Calculated properties

BaMgGe [#129], conduction-band electrons by r2SCAN + spin-orbit coupling (remark: The undoped crystal's own electrons and holes change the coefficient by 10 μV/K or more up to 10²⁰ per cm³ at 300 K, up to 10²⁰ at 600 K and up to 10²⁰ at 900 K, and the second set's often at heavier doping and lower temperature too. Those values, of which some even have their sign reversed, hang on the overlap, and on giving electrons and holes the same relaxation time. r2SCAN can close a real gap. HSE06 gives these bands no gap) -> highest power factor over relaxation time (300 K) 1.3 ×10¹⁰ W/(m K² s), highest power factor over relaxation time (600 K) 6.3 ×10¹⁰ W/(m K² s), highest power factor over relaxation time (900 K) 13 ×10¹⁰ W/(m K² s)
CaMg₅P₄ [#164], absolute temperature 300 K by DFT (r2SCAN) -> cubic forces at classical thermal displacements percent of harmonic 19, four phonon percent of heat carrying phonons scattering 15, tunnelling percent of conductivity 10